amorphous InGaZnO4 cooled from the melt at 3 K/ps, O atom (neighbours Zn at 1.87 Å (which has 4 O), Ga at 1.93 Å (5 O), In at 2.09 Å (5 O)), defect-free, melt-quenched sample 5 by LAK ΔSCF on r2SCAN geometries (remark: not checked against measurements; a learned potential made the glass) → E_B(O 1s) − ⟨E_B(O 1s, defect-free film)⟩ -0.36 eV
α-cristobalite SiO2(101) surface with 4.9 single silanol groups per nm², O atom (in a molecule with no bond to the surface; bonded to C; one of 2 alike) of intact adsorbed CoCp(CO)2, θ = 0.61 nm⁻² by HSE06 ΔSCF on r2SCAN+rVV10 geometries (remark: not checked against measurements) → core-level O 1s binding-energy shift (relative to O bonded to C in gaseous CoCp(CO)2) 0.38 eV